Simulation summary

At the r²SCAN level, vacancy-mediated migration of nickel in hexagonal niobium mononitride (space group P-6m2, No. 187) (substitutional on the N site, paired with V_N) shows a q_Bader(Ni) at the transition state of -0.98 e, a Ni magnetic moment at the saddle point of 0 μB, a saddle-point relaxation volume of 11.0 Å^3, a shortest Ni-Nb interatomic distance at the saddle point of 2.28 angstrom and a shortest Ni-N interatomic distance at the saddle point of 2.94 angstrom.

According to r²SCAN, an O atom (bonded to 1 In and 3 Zn; 3.33 Å from the defect) at an O vacancy (charge +2; the missing O was bonded to 1 In and 3 Zn; nearest metals Zn at 2.0 Å, Zn at 2.5 Å, In at 2.5 Å, Zn at 2.9 Å and Zn at 3.2 Å) in low-density a-InGaZnO4 (ρ = 4.75 g/cm³) (remark: such values missed their lab check; a learned potential made the glass) has a ¹⁷O quadrupolar coupling constant C_Q of -1.29 MHz and an electric-field-gradient (EFG) asymmetry η of 0.28.